- polar orthorhombic hafnia in #29, pair made of substitutional C on the O site and substitutional C on the O site (C_O–C_O), charge -1, spin 1/2, on the O site with 4 Hf at a mean 2.18 Å and the O site with 4 Hf at a mean 2.18 Å, about C1 symmetry, nucleus: Hf with 6 O at 2.03 to 2.86 Å and 2 C at 2.16 to 2.19 Å, 2.19 Å from the atom with the most spin: DD-PBE0 on HSE06 geometries (remark: hardly checked against measurements for such a metal; the electron may be partly the host's own; the orbital term is left out, and may be large; the isotropic part lacks core polarization) isotropic ¹⁷⁷Hf hyperfine coupling a -12.9 MHz, axial ¹⁷⁷Hf hyperfine coupling b (A∥ = a + 2b) -0.71 MHz